First-principles data

monoclinic Ba2MgIn3 in Cm, at p = 1.5 GPa by DFT-PBEsol (remark: without LO-TO splitting) -> highest zone-center phonon frequency 228 cm-1
monoclinic Cd3ZnS3Te in Pm, (010) plane strained biaxially by -0.5% by DFT-HSE06 -> lowest optical phonon at the zone centre (negative if imaginary) 43.78 cm⁻¹
cubic CaSrGe in F-43m by HSEsol -> computed band gap 0.89 eV
monoclinic AlInGa2P3As in Cm by DFT-r2SCAN -> computed band gap 1.64 eV
tetragonal Ta2Si3C4Ge in I-4m2 by DFT-PBEsol (remark: doubtful) -> density of states within about 0.2 eV of the Fermi level 0.521 states/eV per atom
tetragonal LaLuH4 in P4/mmm, 1/1 SL by optPBE-vdW -> density of states within about 0.4 eV of the Fermi level 0.276 states/eV per atom, Drude plasma energy (mean over directions) 3.859 eV, Drude plasma energy (in the basal plane) 3.859 eV, Drude plasma energy (along c) 3.858 eV, resistivity times mean free path, ρλ (mean over directions) 17.45 10⁻¹⁶ Ω m², resistivity times mean free path, ρλ (in the basal plane) 17.25 10⁻¹⁶ Ω m²
orthorhombic Cd2Hg2SeTe3 in Pmm2 by DFT-HSE06 -> volume 33.7 Å³/atom
RuRhZnSn in F-43m by DFT-HSE06 -> volume 14.8 Å³/atom